Within LC-ωPBE-D3(BJ)/SMD//B3LYP-D4, HF-induced cleavage of the Si-C bond of SiF₃-CF₃ in water (cluster model of an as-deposited or plasma-treated low-k film) (3 additional explicit H₂O, etchant at 1 mol L⁻¹, associative reaction path) (remark: this method missed its lab check) is found to have a Gibbs energy of the reactant complex relative to the separated reactants (25 °C) of 34.2 kJ/mol, a Gibbs energy of the intermediate relative to the separated reactants (adduct, 25 °C) of -49.0 kJ/mol, a Gibbs energy of the second transition state relative to the separated reactants (Si-O forms, Si-C breaks and H transfer, 25 °C) of 77.8 kJ/mol and a Gibbs energy of the product complex relative to the separated reactants (25 °C) of -149.9 kJ/mol.
the aqueous cleavage of the Si-H bond of Si(OH)-H on an edge of a ten-atom cage cut from silicon and capped with H, as on a (100) face (a cluster model of silicon) by F⁻ with NH4⁺ (3 further explicit waters, etchant at 1 mol/L, its parts already together, associative path) was studied in r2SCAN-D4/SMD//B3LYP-D4 (remark: this method missed its lab check), where its Gibbs energy of the reactant complex relative to the separated reactants (25 °C) equals 11.6 kJ/mol, its Gibbs energy of the intermediate relative to the separated reactants (adduct, 25 °C) equals 32.5 kJ/mol, its Gibbs energy of the second transition state relative to the separated reactants (Si-H breaks and H transfer, 25 °C) equals 57.4 kJ/mol and its Gibbs energy of the product complex relative to the separated reactants (25 °C) equals -53.7 kJ/mol.
Within ωB97M-V/SMD//B3LYP-D4, aqueous Si-N scission with HF as the etching species (SiF₃-NHCH₃ cluster for SiCN) (3 additional explicit H₂O, etchant at 1 mol L⁻¹, associative reaction path) (remark: this method missed its lab check) is found to have a Gibbs energy of the reactant complex relative to the separated reactants (25 °C) of 27.8 kJ/mol, a Gibbs energy of the first transition state relative to the separated reactants (Si-F forms and 2 H transfers, 25 °C) of 32.4 kJ/mol, a Gibbs energy of the first intermediate relative to the separated reactants (adduct, 25 °C) of 1.4 kJ/mol, a Gibbs energy of the second intermediate relative to the separated reactants (adduct, 25 °C) of -64.4 kJ/mol, a Gibbs energy of the third transition state relative to the separated reactants (Si-O forms, 25 °C) of -51.1 kJ/mol and a Gibbs energy of the third intermediate relative to the separated reactants (adduct, 25 °C) of -86.8 kJ/mol.
Within PBE0-D3(BJ)/SMD//B3LYP-D4, the scission of the Si–Si bond in the Si native oxide model cluster SiH(OSiH₃)₂-SiH₃ by aqueous NH₂O⁻ (3 additional explicit H₂O, etchant at 1 mol L⁻¹, associative reaction path) (remark: this method missed its lab check) is found to have a Gibbs energy of the reactant complex relative to the separated reactants (25 °C) of 33.2 kJ/mol, a Gibbs energy of the first intermediate relative to the separated reactants (adduct, 25 °C) of -12.5 kJ/mol, a Gibbs energy of the second transition state relative to the separated reactants (Si-Si breaks, 25 °C) of 13.8 kJ/mol, a Gibbs energy of the second intermediate relative to the separated reactants (with the bond broken and a new group on the center, 25 °C) of 5.0 kJ/mol, a Gibbs energy of the third transition state relative to the separated reactants (H transfer, 25 °C) of 21.5 kJ/mol and a Gibbs energy of the product complex relative to the separated reactants (25 °C) of -94.0 kJ/mol.
Within r2SCAN-D4/SMD//B3LYP-D4, aqueous Sn-O scission with H₃PO₄ as the etching species (Sn(OH)₃-OSn(OH)₃ cluster for SnO₂) (4 extra explicit H2O, [etchant] = 1 M, incoming ligand coordinates to the metal first) (remark: this method missed its lab check; includes the metal's uptake of water; the metal may hold too few waters; forms with a further bridge, which can be much lower, were left out) is found to have a Gibbs energy of the reactant complex relative to the separated reactants (25 °C) of -123.0 kJ/mol, a Gibbs energy of the first transition state relative to the separated reactants (Sn-O forms, 25 °C) of -94.8 kJ/mol, a Gibbs energy of the intermediate relative to the separated reactants (with the bond whole and a new group other than water on the metal, 25 °C) of -137.3 kJ/mol and a Gibbs energy of the product complex relative to the separated reactants (25 °C) of -110.9 kJ/mol.
Within ωB97M-V/C-PCM//B3LYP-D4, the aqueous cleavage of the Ga-O bond of Ga(OH)2(H2O)-OSn(OH)3 (a cluster model of an oxide of In, Ga, Zn or Sn, such as IGZO or ITO) by oxalic acid (3 further explicit waters, etchant at 1 mol/L, a path on which the metal first binds the new group) (remark: this method missed its lab check; includes the metal's uptake of water; the metal may hold too few waters; forms with a further bridge, which can be much lower, were left out) is found to have a Gibbs energy of the reactant complex relative to the separated reactants (25 °C) of -79.3 kJ/mol, a Gibbs energy of the first transition state relative to the separated reactants (Ga-O forms, 25 °C) of -79.9 kJ/mol, a Gibbs energy of the first intermediate relative to the separated reactants (with the bond whole and a new group other than water on the metal, 25 °C) of -97.0 kJ/mol and a Gibbs energy of the third transition state relative to the separated reactants (Ga-O breaks, 25 °C) of -82.7 kJ/mol.
Within PBE0-D3(BJ)/SMD//B3LYP-D4, NH₂O⁻ attack in aqueous solution that breaks the Si–Si bond of SiHF-Si on a (100)-type edge of a ten-atom silicon cage passivated with hydrogen (3 additional explicit H₂O, etchant at 1 mol L⁻¹, associative reaction path) (remark: this method missed its lab check) is found to have a Gibbs energy of the reactant complex relative to the separated reactants (25 °C) of 24.2 kJ/mol, a Gibbs energy of the first intermediate relative to the separated reactants (adduct, 25 °C) of -33.1 kJ/mol, a Gibbs energy of the second transition state relative to the separated reactants (Si-O forms and H transfer, 25 °C) of 13.9 kJ/mol, a Gibbs energy of the second intermediate relative to the separated reactants (adduct, 25 °C) of -6.8 kJ/mol, a Gibbs energy of the third transition state relative to the separated reactants (Si-Si breaks, 25 °C) of -5.0 kJ/mol and a Gibbs energy of the third intermediate relative to the separated reactants (with the bond broken and a new group on the center, 25 °C) of -23.5 kJ/mol.
cleavage of the B-N bond of the cluster B(NH₂)₂-NHB(NH₂)₂ (BN model) by water with H₃PO₄ participating, in aqueous media (3 additional explicit H₂O, etchant at 1 mol L⁻¹, associative reaction path) was studied in LC-ωPBE-D3(BJ)/SMD//B3LYP-D4 (remark: this method missed its lab check), where its Gibbs energy of the reactant complex relative to the separated reactants (25 °C) equals -3.7 kJ/mol, its Gibbs energy of the first transition state relative to the separated reactants (B-O forms and H transfer, 25 °C) equals 22.4 kJ/mol, its Gibbs energy of the first intermediate relative to the separated reactants (adduct, 25 °C) equals -28.5 kJ/mol, its Gibbs energy of the second transition state relative to the separated reactants (H transfer, 25 °C) equals -29.7 kJ/mol, its Gibbs energy of the second intermediate relative to the separated reactants (adduct, 25 °C) equals -64.9 kJ/mol and its Gibbs energy of the third transition state relative to the separated reactants (H transfer, 25 °C) equals -57.0 kJ/mol.
Within PBE0-D3(BJ)/SMD//B3LYP-D4, the aqueous cleavage of the Si-H bond of SiH2(SiH3)-H (a cluster model of silicon) by F⁻ with NH4⁺ (3 further explicit waters, etchant at 1 mol/L, its parts already together, associative path) (remark: this method missed its lab check) is found to have a Gibbs energy of the reactant complex relative to the separated reactants (25 °C) of 28.2 kJ/mol, a Gibbs energy of the first transition state relative to the separated reactants (Si-F forms, 25 °C) of 64.9 kJ/mol, a Gibbs energy of the intermediate relative to the separated reactants (adduct, 25 °C) of 62.8 kJ/mol, a Gibbs energy of the second transition state relative to the separated reactants (Si-H breaks and H transfer, 25 °C) of 85.9 kJ/mol and a Gibbs energy of the product complex relative to the separated reactants (25 °C) of -5.9 kJ/mol.
the aqueous cleavage of the W-O bond of WO2(OH)-OWO2OH (a cluster model of WO3) by HF2⁻ (3 further explicit waters, etchant at 1 mol/L, a path on which the metal first binds the new group) was studied in LC-ωPBE-D3(BJ)/SMD//B3LYP-D4 (remark: this method missed its lab check; includes the metal's uptake of water; the metal may hold too few waters; forms with a further bridge, which can be much lower, were left out), where its Gibbs energy of the reactant complex relative to the separated reactants (25 °C) equals -48.6 kJ/mol, its Gibbs energy of the first intermediate relative to the separated reactants (with the bond whole and a new group other than water on the metal, 25 °C) equals -77.8 kJ/mol, its Gibbs energy of the second transition state relative to the separated reactants (W-F forms and H transfer, 25 °C) equals -50.7 kJ/mol, its Gibbs energy of the second intermediate relative to the separated reactants (with the bond whole and a new group other than water on the metal, 25 °C) equals -103.2 kJ/mol and its Gibbs energy of the third transition state relative to the separated reactants (W-O breaks, 25 °C) equals -49.7 kJ/mol.
aqueous Ga-As scission with H₃PO₄ as the etching species (Ga(OH)₂(H₂O)-AsH₂ cluster for GaAs) (6 extra explicit H2O, [etchant] = 1 M, incoming ligand coordinates to the metal first) was studied in LC-ωPBE-D3(BJ)/SMD//B3LYP-D4 (remark: this method missed its lab check; includes the metal's uptake of water; the metal may hold too few waters), where its Gibbs energy of the reactant complex relative to the separated reactants (25 °C) equals -20.3 kJ/mol, its Gibbs energy of the first transition state relative to the separated reactants (Ga-O forms, 25 °C) equals 4.9 kJ/mol, its Gibbs energy of the first intermediate relative to the separated reactants (with the bond whole and a new group other than water on the metal, 25 °C) equals -37.5 kJ/mol, its Gibbs energy of the second transition state relative to the separated reactants (H transfer, 25 °C) equals 30.7 kJ/mol, its Gibbs energy of the second intermediate relative to the separated reactants (with the bond whole and a new group other than water on the metal, 25 °C) equals -9.9 kJ/mol and its Gibbs energy of the product complex relative to the separated reactants (25 °C) equals -24.7 kJ/mol.
aqueous Si-O scission with HF as the etching species (Si(OH)F₂-OSiH₃ cluster for SiO₂) (1 additional explicit water molecule(s), etchant 1 mol/L, associative pathway) was studied in LC-ωPBE-D3(BJ)/SMD//B3LYP-D4 (remark: this method missed its lab check), where its Gibbs energy of the reactant complex relative to the separated reactants (25 °C) equals 23.1 kJ/mol, its Gibbs energy of the first transition state relative to the separated reactants (Si-F forms and H transfer, 25 °C) equals 43.6 kJ/mol, its Gibbs energy of the first intermediate relative to the separated reactants (adduct, 25 °C) equals 42.0 kJ/mol, its Gibbs energy of the second transition state relative to the separated reactants (H transfer, 25 °C) equals 47.3 kJ/mol, its Gibbs energy of the second intermediate relative to the separated reactants (adduct, 25 °C) equals 15.1 kJ/mol and its Gibbs energy of the third transition state relative to the separated reactants (2 H transfers, 25 °C) equals 53.1 kJ/mol.
Within LC-ωPBE-D3(BJ)/SMD//B3LYP-D4, the aqueous cleavage of the Si-O bond of SiF3-OSiH3 (a cluster model of SiO2) by water (helped by acetic acid) (3 further explicit waters, etchant at 1 mol/L, associative path) (remark: this method missed its lab check) is found to have a Gibbs energy of the reactant complex relative to the separated reactants (25 °C) of 27.5 kJ/mol, a Gibbs energy of the first intermediate relative to the separated reactants (adduct, 25 °C) of 11.1 kJ/mol, a Gibbs energy of the second transition state relative to the separated reactants (Si-O forms, 25 °C) of 27.8 kJ/mol, a Gibbs energy of the second intermediate relative to the separated reactants (adduct, 25 °C) of 2.2 kJ/mol, a Gibbs energy of the third transition state relative to the separated reactants (2 H transfers, 25 °C) of 15.9 kJ/mol and a Gibbs energy of the third intermediate relative to the separated reactants (adduct, 25 °C) of 15.3 kJ/mol.
the aqueous cleavage of the Si-Ge bond of Si(GeH3)(OH)2-GeH3 (a cluster model of SiGe) by water (6 further explicit waters, in pure water, associative path) was studied in ωB97M-V/SMD//B3LYP-D4 (remark: this method missed its lab check), where its Gibbs energy of the reactant complex relative to the separated reactants (25 °C) equals 11.8 kJ/mol, its Gibbs energy of the first transition state relative to the separated reactants (Si-O forms, 25 °C) equals 57.4 kJ/mol, its Gibbs energy of the first intermediate relative to the separated reactants (adduct, 25 °C) equals 52.3 kJ/mol, its Gibbs energy of the second transition state relative to the separated reactants (Si-Ge breaks and H transfer, 25 °C) equals 73.7 kJ/mol, its Gibbs energy of the second intermediate relative to the separated reactants (with the bond broken and a new group on the center, 25 °C) equals 45.4 kJ/mol and its Gibbs energy of the product complex relative to the separated reactants (25 °C) equals -86.0 kJ/mol.
Within LC-ωPBE-D3(BJ)/SMD//B3LYP-D4, silicon–carbon bond rupture by HF together with a second HF in water for the Si(OH)F₂–CH₃ cluster representing a low-k organosilicate (reactants plus 3 explicit H2O, preformed etchant complex conc. 1 M, associative mechanism) (remark: this method missed its lab check) is found to have a Gibbs energy of the reactant complex relative to the separated reactants (25 °C) of 30.0 kJ/mol, a Gibbs energy of the intermediate relative to the separated reactants (adduct, 25 °C) of 55.6 kJ/mol, a Gibbs energy of the second transition state relative to the separated reactants (Si-C breaks and 3 H transfers, 25 °C) of 149.3 kJ/mol and a Gibbs energy of the product complex relative to the separated reactants (25 °C) of -81.3 kJ/mol.
Within PBE0-D3(BJ)/SMD//B3LYP-D4, H₂SO₅-mediated oxidation of the SiGe model compound GeH₂(SiH₃)–H at the Ge–H bond in water (3 extra explicit H2O, preassociated etchant at 1 mol/L, concerted oxidation) (remark: this method missed its lab check) is found to have a Gibbs energy of the reactant complex relative to the separated reactants (25 °C) of 29.2 kJ/mol, a Gibbs energy of the transition state relative to the separated reactants (Ge-O forms, H-O forms, Ge-H breaks, O-O breaks and H transfer, 25 °C) of 103.5 kJ/mol and a Gibbs energy of the product complex relative to the separated reactants (25 °C) of -365.3 kJ/mol.
the aqueous cleavage of the Si-O bond of Si(CH₂NH₂)(OH)₂-OSiH₃ (a cluster model of a low-k film or a silane's monolayer) by H₃PO₄ (3 additional explicit H₂O, etchant at 1 mol L⁻¹, associative reaction path) was studied in ωB97M-V/C-PCM//B3LYP-D4 (remark: this method missed its lab check), where its Gibbs energy of the reactant complex relative to the separated reactants (25 °C) equals -40.9 kJ/mol, its Gibbs energy of the first transition state relative to the separated reactants (Si-O forms, 25 °C) equals -11.6 kJ/mol, its Gibbs energy of the intermediate relative to the separated reactants (adduct, 25 °C) equals -22.0 kJ/mol, its Gibbs energy of the second transition state relative to the separated reactants (Si-O breaks and H transfer, 25 °C) equals 10.7 kJ/mol and its Gibbs energy of the product complex relative to the separated reactants (25 °C) equals -26.7 kJ/mol.
Within PBE0-D3(BJ)/SMD//B3LYP-D4, aqueous NH₂O⁻ cleavage of the Si-Sb bond of the SiH₂(OH)-SbH₂ cluster, a model of antimony-doped silicon (3 additional explicit H₂O, etchant at 1 mol L⁻¹, associative reaction path) (remark: this method missed its lab check) is found to have a Gibbs energy of the reactant complex relative to the separated reactants (25 °C) of -20.6 kJ/mol, a Gibbs energy of the first transition state relative to the separated reactants (Si-O forms, 25 °C) of 16.6 kJ/mol, a Gibbs energy of the first intermediate relative to the separated reactants (adduct, 25 °C) of -22.1 kJ/mol, a Gibbs energy of the second transition state relative to the separated reactants (Si-Sb breaks, 25 °C) of -10.6 kJ/mol, a Gibbs energy of the second intermediate relative to the separated reactants (with the bond broken and a new group on the center, 25 °C) of -39.6 kJ/mol and a Gibbs energy of the third transition state relative to the separated reactants (H transfer, 25 °C) of -14.0 kJ/mol.
aqueous Mo-O scission with HF as the etching species (MoO₂(OH)-OMoO₂OH cluster for MoO₃) (4 extra explicit H2O, [etchant] = 1 M, incoming ligand coordinates to the metal first) was studied in ωB97M-V/SMD//B3LYP-D4 (remark: this method missed its lab check; includes the metal's uptake of water; the metal may hold too few waters; forms with a further bridge, which can be much lower, were left out), where its Gibbs energy of the reactant complex relative to the separated reactants (25 °C) equals 10.3 kJ/mol, its Gibbs energy of the first transition state relative to the separated reactants (Mo-F forms and H transfer, 25 °C) equals 16.9 kJ/mol, its Gibbs energy of the intermediate relative to the separated reactants (with the bond whole and a new group other than water on the metal, 25 °C) equals -29.7 kJ/mol, its Gibbs energy of the second transition state relative to the separated reactants (Mo-O breaks and H transfer, 25 °C) equals 25.4 kJ/mol and its Gibbs energy of the product complex relative to the separated reactants (25 °C) equals -3.7 kJ/mol.
the aqueous cleavage of the In-N bond of InCl2(H2O)-NHIn(OH)2(H2O) (a cluster model of InN) by water (3 further explicit waters, in pure water, hydrolysis) was studied in PBE0-D3(BJ)/SMD//B3LYP-D4 (remark: this method missed its lab check; includes the metal's uptake of water; the metal may hold too few waters; forms with a further bridge, which can be much lower, were left out), where its Gibbs energy of the reactant complex relative to the separated reactants (25 °C) equals -17.1 kJ/mol, its Gibbs energy of the transition state relative to the separated reactants (In-N breaks and 2 H transfers, 25 °C) equals 48.4 kJ/mol and its Gibbs energy of the product complex relative to the separated reactants (25 °C) equals -34.0 kJ/mol.
the aqueous cleavage of the Ge-O bond of Ge(OH)3-OSiH3 (a cluster model of SiGe's oxide) by acid hydrolysis with H3O⁺ (no further explicit waters, etchant at 1 mol/L, associative path) was studied in ωB97M-V/SMD//B3LYP-D4 (remark: this method missed its lab check; with so few waters the separated reactants lie too high, so the etchant seems too reactive), where its Gibbs energy of the reactant complex relative to the separated reactants (25 °C) equals -1.0 kJ/mol, its Gibbs energy of the first transition state relative to the separated reactants (Ge-O forms and H transfer, 25 °C) equals 51.0 kJ/mol, its Gibbs energy of the intermediate relative to the separated reactants (adduct, 25 °C) equals 11.7 kJ/mol and its Gibbs energy of the product complex relative to the separated reactants (25 °C) equals 19.2 kJ/mol.
the aqueous cleavage of the Si-H bond of Si(GeH3)3-H (a cluster model of SiGe) by water (helped by H3PO4) (3 further explicit waters, etchant at 1 mol/L, direct path with no adduct) was studied in PBE0-D3(BJ)/SMD//B3LYP-D4 (remark: this method missed its lab check), where its Gibbs energy of the reactant complex relative to the separated reactants (25 °C) equals 28.8 kJ/mol, its Gibbs energy of the transition state relative to the separated reactants (Si-O forms, Si-H breaks and 4 H transfers, 25 °C) equals 140.0 kJ/mol and its Gibbs energy of the product complex relative to the separated reactants (25 °C) equals -4.6 kJ/mol.
Within ωB97M-V/C-PCM//B3LYP-D4, the wet chemical oxidation of the Al-Sb bond in AlSb (cluster model AlCl₂(H₂O)-SbH₂) by aqueous H₂O₂ (multistep oxidation in 1 M etchant with 3 extra explicit solvent waters) (remark: this method missed its lab check; includes the metal's uptake of water; the metal may hold too few waters) is found to have a Gibbs energy of the reactant complex relative to the separated reactants (25 °C) of 3.9 kJ/mol, a Gibbs energy of the first transition state relative to the separated reactants (Al-O forms, 25 °C) of 11.4 kJ/mol, a Gibbs energy of the intermediate relative to the separated reactants (with the bond whole and a new group other than water on the metal, 25 °C) of -0.8 kJ/mol, a Gibbs energy of the second transition state relative to the separated reactants (Sb-O forms, Al-Sb breaks, O-O breaks and H transfer, 25 °C) of 33.3 kJ/mol and a Gibbs energy of the product complex relative to the separated reactants (25 °C) of -431.7 kJ/mol.
Within LC-ωPBE-D3(BJ)/SMD//B3LYP-D4, the aqueous cleavage of the Ti-N bond of Ti(OH)3-NHTi(OH)3 (a cluster model of the oxidised surface of a nitride of Ti) by HBr (3 further explicit waters, etchant at 1 mol/L, its parts already together, a path on which the metal first binds the new group) (remark: this method missed its lab check; includes the metal's uptake of water; the metal may hold too few waters; forms with a further bridge, which can be much lower, were left out) is found to have a Gibbs energy of the reactant complex relative to the separated reactants (25 °C) of -56.6 kJ/mol, a Gibbs energy of the first transition state relative to the separated reactants (Ti-Br forms, 25 °C) of -36.2 kJ/mol, a Gibbs energy of the intermediate relative to the separated reactants (with the bond whole and a new group other than water on the metal, 25 °C) of -48.6 kJ/mol and a Gibbs energy of the product complex relative to the separated reactants (25 °C) of -105.4 kJ/mol.